DFT results

| Compound | Space group | System | Method | Calculated electronic band gap [eV] |
|---|---|---|---|---|
| Sr2Zn2In2Al3Ga | C2 | in the unit cell of Sr2Zn2In2Cd3Ga | HSE06 | 0.0 |
| inverse spinel cadmium stannate | Imma | - | HSE06 | 1.9 |
| PdInNiSn2 intermetallic | P3m1 | - | optB86b-vdW | 0.0 |
| calcium aluminum gallium arsenide Ca6Al3GaAs8 | P1 | - | r2SCAN | 1.4 |